Simulation summary

PbNb2S4 (R-3m), (0001) surface; r²SCAN+rVV10; workfunction: 6.05 eV
Heusler Rh2MnGe, (3 3 1) surface; DFT (r2SCAN); workfunction: 4.37 eV
V6TcRh (I4/mmm), (112) surface; DFT (r2SCAN); workfunction: 4.03 eV
CsRuIr2As3 (P21/m), (10-1) surface; DFT (r2SCAN); workfunction: 2.94 eV
Zr8O2N7 (P-3m1), (0001) surface; DFT (r2SCAN); workfunction: 4.39 eV
NiGa2 (Fm-3m), (2 1 0) surface, spin-unpolarized; DFT (r2SCAN); workfunction: 4.25 eV
TiCoGa5 (P4/mmm), (1 1 2) surface, spin-unpolarized; r²SCAN+rVV10; workfunction: 4.69 eV
WPt3 (C2/m), (0 0 1) surface; DFT (r2SCAN); workfunction: 5.36 eV
Pb2Sc7N6 (P63/mmc), (0001) surface; r²SCAN+rVV10; workfunction: 4.79 eV
La2CuGa3 (P-6m2), (11-24) surface; DFT (r2SCAN); workfunction: 3.43 eV
B2 VMn, (1 1 0) surface; DFT (r2SCAN); workfunction: 4.51 eV
BaZr2N3 (P-3m1), (01-13) surface; DFT (r2SCAN); workfunction: 2.29 eV
Lu2OsAl3 (P63/mmc), (11-20) surface; DFT (r2SCAN); workfunction: 3.85 eV
CrB-type HfAl, (0 2 1) surface; DFT (r2SCAN); workfunction: 4.48 eV
TaVAuC (P-3m1), (0001) surface; DFT (r2SCAN); workfunction: 4.59 eV
BiSn5Se6 (P-1), (1 0 0) surface; rev-vdW-DF2; workfunction: 4.34 eV